DFT results

Task: estimate the PBE0-D3(BJ) on r2SCAN+rVV10 geometries result for one He atom in borophosphosilicate glass (Si28B6P4O75, B:P:Si = 3:2:14) (at the bottleneck of one simulation cell, in a ring of 4 Si, 1 B, 2 P and 7 O atoms, centered 2.03 Å from the nearest atom of the unperturbed glass, shortest contact He–O 2.33 Å) (remark: not checked against measurements; the glass is a bond-switching model).
Answer: overall permeation barrier along the optimal minimum-energy path (MEP) through the glass, referenced to the isolated gas species 0.35 eV and migration barrier from the lowest-energy site to the highest saddle point on the most favorable path through the glass 0.40 eV

Task: estimate the r2SCAN+rVV10 result for one He atom in amorphous AlN (at one cell's bottleneck, in a ring of 4 Al and 4 N atoms, centred 1.26 Å from the nearest atom of the undisturbed glass, closest contact He to Al 2.00 Å) (remark: not checked against measurements; a learned potential made the glass; bonds of the glass change).
Answer: overall permeation barrier along the optimal minimum-energy path (MEP) through the glass, referenced to the isolated gas species 2.67 eV, migration barrier from the lowest-energy site to the highest saddle point on the most favorable path through the glass 2.41 eV and ZPE correction to the activation energy of permeation 0.09 eV

Task: estimate the r2SCAN on r2SCAN+rVV10 geometries result for one H2O molecule in a-Si2N2O (at the bottleneck of one simulation cell, within a ring of 7 Si, 6 N and 1 O, centered 0.96 Å from the nearest atom of the unperturbed glass, shortest contact H···O 1.38 Å) (remark: not checked against measurements; a learned potential made the glass; for the intact gas, which may also react with the glass).
Answer: overall permeation barrier along the optimal minimum-energy path (MEP) through the glass, referenced to the isolated gas species 2.96 eV and migration barrier from the lowest-energy site to the highest saddle point on the most favorable path through the glass 3.14 eV

Task: estimate the rev-vdW-DF2 on r2SCAN+rVV10 geometries result for one triplet O2 molecule in amorphous hydrogenated silicon carbonitride (a-SiCN:H) containing 39 at.% hydrogen (Si36N22C28H54 model) (bottleneck in one cell, ring of 12 Si + 5 C + 7 N, center 1.47 Å from the closest atom of the pristine glass, closest contact d(O–H) = 2.00 Å) (remark: not checked against measurements; the glass is a bond-switching model; the search can miss sites where the gas takes an electron or reacts).
Answer: overall permeation barrier along the optimal minimum-energy path (MEP) through the glass, referenced to the isolated gas species 1.14 eV and migration barrier from the lowest-energy site to the highest saddle point on the most favorable path through the glass 1.43 eV